Calculations on a Zn atom (bonded to 3 O; to 4 O without the defect; 2.54 Å from the defect) at an O vacancy holding one H (charge +1; as H on metal; the missing O was bonded to 1 In, 1 Ga and 2 Zn; nearest metals Ga at 1.9 Å, Zn at 2.4 Å, Zn at 2.5 Å, In at 2.8 Å and Ga at 3.3 Å) in a-InGaZnO4 cooled at a rate of 270 × 10¹² K/s with LAK on r²SCAN geometries (remark: such values missed their lab check; a learned potential made the glass) yield a nuclear quadrupole coupling constant C_Q of ⁶⁷Zn of 56.2 MHz.
With HSE06 on r²SCAN geometries, we obtain for a Zn atom (bonded to 4 O at 1.87 to 2.16 Å) in amorphous In-Ga-Zn oxide (In:Ga:Zn = 2:1:3) (defect-free, quenched sample 1) (remark: such values missed their lab check; a learned potential made the glass) a nuclear quadrupole coupling constant C_Q of ⁶⁷Zn of -35.2 MHz.